RPBE run on Li3In (space group Fm-3m), (110) surface, 7.0 Å film (remark: doubtful: it includes the strain energy of another functional's geometry) finished: surface formation energy = 0.58 J m-2
DFT-r2SCAN run on (010) HfSiTa surface (space group Ima2, #46), 9.5 Å thick film finished: workfunction = 3.45 eV
DFT-PBEsol run on (101̄0) delta′-NNb surface (space group P6₃/mmc, #194), 7.7 Å thick film finished: avg. NN distance rNN = 2.137 Å, film thickness t from the outermost nuclear positions = 6.402 Å, minimum distance between any two atoms = 2.110 Å
DFT-r2SCAN run on AgCuAl2 (space group Imm2), (100) surface, 5.8 Å film finished: near-Fermi-level density of states (DOS, window half-width ≈ 0.2 eV) = 0.272 states/eV per atom
BLYP run on Al₅NbTi₂ (space group Pmm2, #25) finished: near-Fermi-level density of states (DOS, window half-width ≈ 0.4 eV) = 0.537 states/eV per atom
DFT-PBEsol run on (101) ordered Sr₀.₅Ca₀.₅ surface (space group P4/mmm, #123), 13.4 Å thick film (remark: doubtful: it includes the strain energy of another functional's geometry) finished: surface formation energy = 0.44 J m-2
DFT-r2SCAN run on (112̄0) Co₂Ir surface (space group P3̄m1, #164), 5.3 Å thick film (remark: doubtful: it includes the strain energy of another functional's geometry) finished: surface formation energy = 2.53 J m-2
DFT-PBE run on CoNi₄Y (space group Cmmm, #65) (remark: doubtful: it includes the strain energy of another functional's geometry) finished: energy relative to the composition-weighted average of YNi₅ and YCo₅ in their P6/mmm forms = 9.618 meV per atom
SCAN run on Al₂GaN₃ (space group P2, #3), neutral Hᵢ, 24-atom simulation cell, with respect to the elemental phases (remark: doubtful: it includes the strain energy of another functional's geometry) finished: formation energy E_f = 3.62 eV
MACE-MPA-0 (machine-learned potential) run on BInP₂ (space group R3m, #160) finished: C44 = 23.90 GPa, Hill-averaged Poisson ratio = 0.358, theoretical Vickers hardness (Hv, empirical model) = 3.392 GPa, polycrystalline P-wave velocity = 4.883 km/s, transverse sound velocity vt of the polycrystalline aggregate = 2.296 km/s, θD^el = 292.1 K
DFT (LDA) run on (110) FeMnNi₂ surface (space group P4/mmm, #123), 3.7 Å thick film finished: near-Fermi-level density of states (DOS, window half-width ≈ 0.2 eV) = 1.010 states/eV per atom, spin polarization near the Fermi level = -48.42 %, largest single-site spin moment (m_max) = 3.902 Bohr magnetons
DFT-PBE run on (010) Al₆CoIr₅ surface (space group Cmmm, #65), 12.7 Å thick film finished: workfunction = 4.99 eV